DFT results

* SiCl2I(ads) → SiClI(ads) + Cl(ads) on Si-terminated tetragonal WSi2(112): harmonic transition-state theory on optB88-vdW//rev-vdW-DF2 (remark: the same calculation in rev-vdW-DF2 missed its lab check on barriers; the saddle has no imaginary mode on a rigid slab) log10 of the rate constant of the forward reaction in s⁻¹ at 200 °C 10.1, log10 of the rate constant of the forward reaction in s⁻¹ at 300 °C 10.5, log10 of the rate constant of the forward reaction in s⁻¹ at 400 °C 10.8, log10 of the backward rate constant in site⁻¹ s⁻¹ at 300 °C and unit coverages 7.1
* amorphous SiO2 with 4.1×10¹⁴ OH/cm², reaction Ru(tmm)(CO)3 → Ru(tmm)(CO)2* + CO (Ru(tmm)(CO)3 = tricarbonyl(trimethylenemethane)ruthenium) at a full inhibitor layer of CF3COOH (bound by CF3COOH + OH* → C2O2F3* + H2O; 3.4 per nm²), supercell area 1.45 nm², p_gas = 10 Pa: transition-state theory on rev-vdW-DF2//r²SCAN+rVV10 (remark: not checked against measurements; an unconfirmed saddle; one patch of a glass that a learned potential made; the slab has a lower form; with estimated vibrations) base-10 logarithm of the unimolecular rate constant from the adsorbed state in s⁻¹ at 250 °C -9.9
* zinc monoxide, vacancy–hydrogen defect pair (V_O–H_i), μ_tot(q = +3) = 0 μB, μ_tot(q = +2) = 1 μB, q = +2 in a metastable atomic configuration: HSE06 hybrid DFT (remark: one charge is never the lowest (negative U); the pair isn't bound at some charges; from an extrapolated curve; such barriers missed their lab check, and real ones can be far lower) height of the crossing point above the initial-state minimum in the configuration coordinate diagram, electron capture at q = +3 0.01 eV, ΔEb for e⁻ capture (Marcus), initial charge state +3 0.02 eV, Marcus barrier for hole capture in charge state +2 0.14 eV
* free pair of neutral cesium and thallium atoms, lowest electronic state found, head-on collision, vs. center-of-mass energy: scalar-relativistic r²SCAN (remark: not checked against measurements; lacks spin-orbit coupling, which matters here) r_min(E = 1 eV) 2.539 Å, r_min(E = 3 eV) 2.308 Å, r_min(E = 10 eV) 1.980 Å, r_min(E = 30 eV) 1.660 Å, r_min(E = 100 eV) 1.325 Å
* Ru(C6H6)* on Ru(10-15): rev-vdW-DF2 (remark: this method missed its lab check) formation energy referenced to solid Ru and gas-phase CH4 and H2 4.06 eV
* decomposition of surface-bound CH3C(CH)NC to surface-bound CH3C(C)NC and hydrogen adatom on Ni(111): r²SCAN+rVV10//rev-vdW-DF2 (remark: the same calculation in rev-vdW-DF2 missed its lab check) forward barrier Ea,fwd, referenced to the adsorbed reactant 0.53 eV
* magnesium-doped ZrO2 in the polar Pca2_1 phase, Mg on 3.12% of cation sites with compensating V_O on 1.56% of O sites, (001) thin film, in-plane biaxial strain +3%, one Zr31MgO63 quasirandom supercell, homogeneous ferroelectric switching with the path passing through the tetragonal polymorph: DFT-LDA (remark: not checked against measurements; the tetragonal structure is no minimum here, so the path may pass by others) energy of the switched state referenced to the as-built state, dopants staying on the same sites 7.1 meV per formula unit, ferroelectric polarization Ps along c, half of the total reversal 2P_s 42.4 μC/cm²
* elemental silicon, substitutional copper impurity (CuSi), charge 0, spin 1/2, about Cs symmetry, nucleus: Si with 3 Si at 2.32 to 2.39 Å and 1 Cu at 2.33 Å, 3.67 Å from the atom with the most spin: PBEsol on HSE06 geometries (remark: not the lowest state that a search found; not HSE06's ground state; a mean over unlike nuclei or directions; may be spin-contaminated; sensitive to the k-mesh) site spin magnetisation (Voronoi-cell integration) 0.003 electrons
* bare NiAl(110), O atom (bonded to Mo, and to Al of the surface; one of 2 alike) of intact adsorbed MoO2Cl2, coverage 1.08 per nm²: PBEsol ΔSCF on r²SCAN+rVV10 geometries (remark: its lab check passed, but had no case like this) O 1s binding energy (referenced to the Fermi level, calibrated to one measured line) 530.16 eV
* the reaction HCl* → Cl* + H* on Si-terminated TiSi(210) (axes b < c < a): RPBE//rev-vdW-DF2 (remark: not checked against measurements) reaction energy with each species adsorbed separately -1.12 eV
* free pair of neutral boron and titanium atoms, lowest state found, positive when the dipole vector (− to +) points toward Ti: scalar-relativistic r²SCAN dipole moment with the atoms 0.35 Å apart 2.07 D, dipole moment with the atoms 0.4 Å apart 1.74 D, dipole moment with the atoms 0.45 Å apart 1.44 D, dipole moment with the atoms 0.5 Å apart 1.33 D, dipole moment with the atoms 0.6 Å apart 1.73 D, dipole moment with the atoms 0.7 Å apart 2.49 D
* gas-phase ion-pair dissociation e⁻ + GeO(OH)2 → Ge(OH)2⁺ + O⁻ + e⁻: PBE0-D3(BJ)//ωB97X-D3(BJ) (remark: not checked against measurements) 0 K thermochemical limit for the reaction 11.60 eV
* gas-phase dissociative ionization e⁻ + PMe2(iPr) → PMe(iPr)⁺ + CH3 + 2 e⁻: CCSD(T)//ωB97X-D3(BJ) (remark: not checked against measurements) 0 K thermochemical limit for the reaction 10.55 eV
* non-polar orthorhombic (Pbcn) Hf0.5Zr0.5O2 with C on 6.25% of the cation sites, stress-free, one quasi-random Hf15Zr15C2O64 cell: r²SCAN+rVV10 effective coordination number of C 3.0, mean C bond length 1.298 Å, effective coordination number of Hf 5.6, mean Hf bond length 2.066 Å, effective coordination number of Zr 5.5, mean Zr bond length 2.083 Å
* electron-attachment-induced dissociation of gaseous MoS into Mo⁻ and a neutral sulfur atom: PBE0-D3(BJ)//ωB97X-D3(BJ) (remark: not checked against measurements) 0 K thermochemical limit for the reaction 3.33 eV
* amorphous phase of In-Ga-Zn-O with 4:1:1 cation stoichiometry, 48 In atoms, quenched, defect-free, sample ID 3: HSE06 on r²SCAN geometries (remark: such values missed their lab check, which had only other elements; a learned potential made the glass) mean absolute ¹¹⁵In quadrupolar coupling constant C_Q over all sites 219 MHz, ⟨abs(C_Q)⟩ of ¹¹⁵In over the 17 sites with 5 In–O bonds each 256 MHz, ⟨abs(C_Q)⟩ of ¹¹⁵In over the 29 sites with 6 In–O bonds each 198 MHz